DFT results

Q: What does r2SCAN+U give for Ni2Ag2F7 (Fd-3m, no. 227)?
A: The bulk modulus is 104 GPa.